compound & space group & system & theory & remark & result \\
\hline
loss of one H atom from adsorbed C$_{2}$H$_{5}$ to the Ni/Si-terminated NiSi(111) surface, leaving C$_{2}$H$_{4}$* and H* & - & - & harmonic transition-state theory on RPBE//rev-vdW-DF2 & - & log10 of the forward rate coefficient in s⁻¹ at 200 °C -4.1; log10 of the forward rate coefficient in s⁻¹ at 300 °C -1.3; log10 of the forward rate coefficient in s⁻¹ at 400 °C 0.7; log10 of the reverse rate constant in s⁻¹ at 300 °C, per site at unit coverages -1.6 \\
CsCl-type RuAl(110)/28.6 O atoms per nm²/CsCl-type RuAl(110) junction & - & stacking from bottom to top, close-packed rows parallel & LDA + Landauer transport & the same calculation in r2SCAN missed its lab check on sharp joins of pure metals; an idealized interface; tunneling, so only an order of magnitude; its magnetic state is unsure; a lower structure may exist & ASR (area-specific resistance) 178 fΩ m²; electron reflection coefficient R (mean) 99.6 %; areal Landauer conductance 0.005591 ×10¹⁵ S/m² \\
CaF2-type NiSi$_{2}$ & - & As$_{Si}$ defect & r2SCAN meta-GGA & not checked against measurements & V$_{rel}$ 5.8 Å3; dE_f/dε for biaxial strain in the (001) plane, tension positive -36 meV/%; strain derivative of the defect formation energy under uniaxial tension along [100] -11 meV/% \\
reaction Mo(cyclo[CCHCHCHCH])(Cp)* → Mo(Cp)* + cyclo[CCHCHCHCH]* on Mo(111) & - & - & harmonic transition-state theory on RPBE//rev-vdW-DF2 & - & log10 of the forward rate coefficient in s⁻¹ at 200 °C 4.3; log10 of the forward rate coefficient in s⁻¹ at 300 °C 5.9; log10 of the forward rate coefficient in s⁻¹ at 400 °C 7.0; log10 of the reverse rate constant in s⁻¹ at 300 °C, per site at unit coverages -2.9 \\
amorphous InGaO_x (In/Ga = 1/1) & - & hydroxyl's O at interstitial H (charge +1) & r2SCAN with a full core hole & such values missed their lab check; a learned potential made the glass; some sites include a lasting rearrangement of the glass & highest value over 16 sites of the oxygen K-edge X-ray absorption onset shift, referenced to the same atom without the defect 2.60 eV; O K-edge NEXAFS onset shift scatter (1σ, N = 16 sites) 0.39 eV; shift of the onset of the O K-edge absorption (relative to the same atom without the defect, mean over the 3 sites where it's bonded to 2 In) 2.01 eV; O K-edge onset shift relative to the same atom without the defect, averaged over the 5 sites bonded to 2 In and 1 Ga 2.05 eV; shift of the onset of the O K-edge absorption (relative to the same atom without the defect, mean over the 3 sites where it's bonded to 3 In) 2.08 eV; O K-edge onset shift relative to the same atom without the defect, averaged over the 4 sites bonded to 1 In and 1 Ga 1.58 eV \\
sinoite (Si$_{2}$ON$_{2}$) & - & Re$_{Si}$ defect & HSE06 hybrid DFT & - & d$_{NN}$(Re–O) at q = -1 1.85 Å; Re dopant offset from the lattice site at q = -1 0.31 Å; d$_{NN}$(Re–O) at q = -2 1.70 Å; Re dopant offset from the lattice site at q = -2 0.75 Å; d$_{NN}$(Re–N) at q = -3 1.65 Å; Re dopant offset from the lattice site at q = -3 0.99 Å \\
Y-doped wurtzite Al$_{0.75}$Sc$_{0.25}$N with Y on 16.7% of cation sites & - & fully relaxed, single Al$_{28}$Sc$_{12}$Y$_{8}$N$_{48}$ SQS, single domain & r2SCAN meta-GGA & not checked against measurements & piezoelectric coefficient e$_{33}$ 2.45 C/m2; piezoelectric coefficient e$_{31}$ -0.74 C/m2; piezoelectric coefficient e$_{15}$ -0.29 C/m2; thin-film piezoelectric stress constant e31,f (clamped) -2.31 C/m2 \\
gas-phase reaction GaCpMe2 → GaCpMe + Me & - & - & a collision-limit estimate on PBE0-D3(BJ) & not checked against measurements & upper-bound log10 k(p→∞) at 200 °C, with k in s⁻¹ -14.5; upper-bound log10 k(p→∞) at 300 °C, with k in s⁻¹ -8.7; upper-bound log10 k(p→∞) at 400 °C, with k in s⁻¹ -4.7 \\
Ni2Si & Pnma & randomly placed Ni vacancies, 6.2 per 100 lattice sites, or 9% of the Ni sites & LDA on PBEsol geometries & - & g(E$_{F}$), electronic density of states per atom at the Fermi level 0.44 states/(eV atom) \\
4H-SiC & P63mc & Ti on Si's site next to interstitial H, 4H polytype, charge +1, Cs symmetry, local vibrational mode: the 2nd highest of 2, in a phonon gap & r2SCAN meta-GGA & its lab check passed, but had no case like this & harmonic frequency ω 718 cm⁻¹; harmonic frequency with ¹³C replacing one ¹²C atom 1.08 Å from the defect's H 708 cm⁻¹ \\
metal-to-metal interface of bcc W(110) with an interfacial S dose of 12.3 × 10¹⁴ at/cm² & - & stacking from bottom to top, close-packed rows parallel & r2SCAN meta-GGA & an idealized interface & Bader charge per area on the S (positive = electron loss) -10.2 e/nm² \\
tetragonal HfSiO$_{4}$ & I4$_{1}$/amd & V$_{Si}$ defect, charge -2, spin 1, about C2 symmetry, nucleus: O with 2 Hf at 1.93 to 1.98 Å, 2.58 Å from the atom with the most spin, mean of 2 alike & DD-PBE0 on HSE06 geometries & this charge is never the stable one & ¹⁷O isotropic hyperfine coupling constant -7.47 MHz; electron–nuclear dipolar coupling constant T for ¹⁷O (A∥ = A$_{iso}$ + 2T) -1.99 MHz; ¹⁷O nuclear quadrupole coupling e²Qq/h 1.78 MHz; ∫(ρ↑ − ρ↓) dV over the atom's Voronoi cell 0.030 electrons \\
SiH3(NMe2) adsorbed on fluorinated β-Ga2O3(010), with 2.9 terminal F and 8.7 bridging F per nm² & - & coverage 0.73 per nm², intact & r2SCAN+rVV10 & the surface is metastable, as it has a lower form & min. d(N–Ga), adsorbate N to surface Ga 2.03 Å; min. d(Si–F), adsorbate Si to surface F 1.78 Å; min. d(H–Ga), adsorbate H to surface Ga 1.72 Å; largest Δr(Si–H) upon adsorption 0.153 Å; largest Δr(Si–N) upon adsorption 0.144 Å; largest Δr(C–N) upon adsorption 0.046 Å \\
tetragonal Pt$_{5}$HgP & P4/mmm & DFT-r2SCAN optimised crystal structure & LAK + Boltzmann transport with a constant relaxation time & the same calculation in r2SCAN missed its lab check on Hall coefficients for a constant mean free path; a component's sign depends on the scattering that is assumed & ordinary low-field Hall coefficient R$_{H}$ for B ∥ a at 295 K (negative for electrons) 0.381 ×10⁻¹⁰ m³/C; low-field ordinary R$_{H}$ (295 K, H ∥ c) -0.277 ×10⁻¹⁰ m³/C; ordinary Hall effect (OHE) coefficient averaged over orientations at 295 K (weak field, negative for electrons) 0.162 ×10⁻¹⁰ m³/C \\
adsorbate-free Si(001)-(2×1) & - & reaction SiH3CH3(g) → SiH2CH3* + H* (dissociative adsorption; SiH2CH3 goes to the P atom and H to the Si atom) at the two atoms of one dimer (bare Si and bare P), surface supercell of 2.36 nm² & RPBE//r2SCAN+rVV10 & r2SCAN+rVV10 missed its lab check on barriers & activation energy with respect to the adsorbed reactant 0.35 eV; transition-state energy relative to the separated reactants 0.52 eV; reverse activation barrier E$_{a}$(rev) 1.48 eV; effective energy barrier (largest climb from any state to any later state on the path) 0.52 eV \\
strontium-doped TiO$_{2}$ anatase (1 Sr in place of titanium and 1 vacant oxygen site in 16 formula units) & - & lowest-energy config. found, stress = 0, SG Pm, ideal anatase axes a ≤ b & DFT-LDA & not checked against measurements; the cell is polar, so this may be a frozen ferroelectric's response; includes local shifts around the defects & P$_{ion}$ (formal charges) 6.7 μC/cm2 \\
cubic ZnO (110) slab model (rock salt, Fm-3m, 7 cation layers, no substrate) & - & pristine surface & r2SCAN+rVV10 & not checked against measurements; it may have no barrier to the lower form; only metastable & average net cation charge from Bader analysis in cation layer 1 from the surface, mean of both surfaces 1.23 e; average net cation charge from Bader analysis in cation layer 2 from the surface, mean of both surfaces 1.30 e; average net cation charge from Bader analysis in cation layer 3 from the surface, mean of both surfaces 1.33 e; average net cation charge from Bader analysis in cation layer 4 from the surface, mean of both surfaces 1.31 e \\
cyclo[CCCH(O)CHCHCH]* → CHCHCHCCCHO* on Ru(10$\bar{1}$1) & - & - & harmonic transition-state theory on r2SCAN+rVV10//rev-vdW-DF2 & the same calculation in rev-vdW-DF2 missed its lab check on barriers & log10 of the forward rate coefficient in s⁻¹ at 200 °C 6.8; log10 of the forward rate coefficient in s⁻¹ at 300 °C 8.0; log10 of the forward rate coefficient in s⁻¹ at 400 °C 8.8; log10 of the reverse rate constant in s⁻¹ at 300 °C -0.4 \\
bixbyite In2O3 & Ia-3 & Cr on In's site, charge 0, spin 3/2, on the In site with 6 O at a mean 2.18 Å, about S6 symmetry, nucleus: In with 6 O at 2.13 to 2.24 Å, 3.81 Å from the atom with the most spin, mean of 6 alike & PBEsol on HSE06 geometries & - & ∫(ρ↑ − ρ↓) dV over the atom's Voronoi cell 0.001 electrons \\
GaN & - & Nb$_{Ga}$ defect, charge +2, atom: Ga with 4 N at 1.92 to 2.03 Å, 3.3 Å from the defect & r2SCAN meta-GGA & - & Ga Bader charge q (ground state) 1.62 e; shift in the QTAIM atomic charge of Ga from its value in the defect-free crystal 0.01 e \\
bare TiN(100) & - & MoCl5 adsorbed on a full inhibitor layer of 1-hexyne (bound by BuCCH → C6H9* + ½ H2; 5.6 per nm²), 1.78 nm² cell & optB88-vdW//r2SCAN+rVV10 & not checked against measurements; it binds more strongly between the inhibitors; the adsorbed precursor is ionized, so this holds only at about one per cell & adsorption energy for molecular (undissociated) adsorption, negative if favorable -1.21 eV \\
midpoint structure between the AbbA BccB and AbbA CaaC registries of R-stacked bilayer InSe & - & ε$_{biaxial}$ = +4%, registry given bottom first, anions in caps & rev-vdW-DF2 & not checked against measurements; sensitive to the choice of valence shells & ΔE vs. AbbA BccB stacking 26.36 meV per unit cell; interlayer distance between facing atomic planes 3.080 Å \\
bare Rh(111) surface & - & reaction AlMe3 → AlMe2* + Me* (dissociative adsorption), surface supercell of 0.99 nm² & r2SCAN+rVV10 & r2SCAN+rVV10's magnetism here may be an artefact & ZPE contribution to the surface reaction barrier E$_{a}$, referenced to the adsorbed reactant -0.02 eV; zero-point energy correction to the transition-state energy relative to the separated reactants 0.03 eV; zero-point energy correction to the adsorption energy before reaction 0.04 eV; change in zero-point energy from the separated reactants to the product 0.02 eV \\
rhombohedral LuAu$_{3}$Al$_{7}$ & R$\bar{3}$c & DFT-r2SCAN optimised crystal structure & r2SCAN + spin-orbit coupling & - & average Fermi velocity 7.02 ×10⁵ m/s \\